DFT results

HSE predicts that tetragonal PtTiSr$_{2}$O$_{6}$ (space group I4/m) has a calculated largest energy gap near the Fermi level of 2.588 eV and a calculated HOMO-LUMO gap of 2.588 eV. TM predicts that a neutral aluminum vacancy (14-fold site) in tetragonal Al$_{5}$Ni$_{4}$Ru (space group P4/m) (30-atom simulation cell) has a mean density of states in a window of roughly ±0.4 eV centred on E$_{F}$ of 0.483 states/eV per atom. LDA gives the (001) surface of monoclinic HfIn$_{2}$Cl$_{2}$Br$_{4}$ (space group C2/m) (t$_{film}$ = 11.9 Å) (remark: doubtful: it includes the strain energy of another functional's geometry) a surface energy of 0.07 J/m². HSE12 gives sulfur on the oxygen site (3-fold site) in monoclinic BiLuO$_{4}$ (space group C2/c) (1/16 substitution) a calculated largest energy gap near the Fermi level of 2.657 eV and a calculated HOMO-LUMO gap of 2.165 eV. r²SCAN gives the (11$\bar{2}$0) surface of rhombohedral AlCdSbS (space group R3m) (t$_{film}$ = 8.5 Å) a conduction band minimum below the vacuum level of 3.75 eV. r²SCAN predicts that the (100) surface of PdCo2Ge2 (space group P4/mbm) (6.8 Å film) has a surface energy of 1.56 J/m². SG4 gives silicon on the tin site in tetragonal SnRh$_{5}$YP$_{2}$ (space group P4/mmm) (1/4 substitution) a mean density of states in a window of roughly ±0.4 eV centred on E$_{F}$ of 0.425 states/eV per atom. LDA gives hexagonal ZrSe (space group P6$_{3}$/mmc) a mean density of states in a window of roughly ±0.4 eV centred on E$_{F}$ of 0.413 states/eV per atom. HSE predicts that gadolinium on the indium site in rock-salt InSe (space group Fm$\bar{3}$m) (1/16 substitution) has a net magnetic moment of the simulation cell (spin only) of 7.412 μB and a max. atomic spin moment m$_{s}$ of 6.895 μB. GGA-PBEsol predicts that tetragonal Zr$_{5}$C$_{2}$N$_{3}$ (space group I4/mmm) has a C33 of 560.7 GPa, a C44 of 153.1 GPa, a Poisson's ratio (Voigt–Reuss–Hill average) of 0.213, a v$_{L}$ (polycrystal) of 8.355 km s⁻¹, a polycrystalline transverse sound velocity of 5.043 km s⁻¹ and a Debye temperature Θ$_{D}$ from the average sound velocity of 721.4 K. HISS predicts that the (10-10) surface of SrPb2Te3 (space group P-3m1) (11.9 Å film) has a calculated lowest direct bandgap of 1.462 eV. r²SCAN gives P substituting for C in SnSi3CGe3 (space group Pmm2) (1 in 4) a substitutional energy of -1.89 eV. r²SCAN gives tetragonal Sn$_{2}$Ni (space group I4/mcm) a lattice parameter a of 6.390 Å, a unit cell dimension c of 5.530 Å, a ρ of 8.712 g/cm^3, a mean nearest-neighbor separation of 2.752 Å and an average distance from Ni to its 10 nearest neighbors of 2.755 Å. HSEsol gives the (101) surface of tetragonal Pb$_{2}$AlZr$_{5}$ (space group I4/mcm) (t$_{film}$ = 9.9 Å) an E$_{vac}$ − E$_{F}$ of 3.64 eV. r²SCAN predicts that neutral titanium on the tellurium site (next to 3 Hf) in a sheet of TiHf$_{2}$Se$_{2}$Te$_{4}$ (27-atom simulation cell) has a thickness t measured between outermost atomic centres of 3.779 Å, an average nearest-neighbor outward relaxation at the defect site of 0.328 Å and a greatest distance moved by any host atom of 0.387 Å. GGA-PBEsol predicts that the (100) surface of orthorhombic GaAu (space group Pnma) (t$_{film}$ = 6.1 Å) has a mean density of states in a window of roughly ±0.2 eV centred on E$_{F}$ of 0.355 states/eV per atom.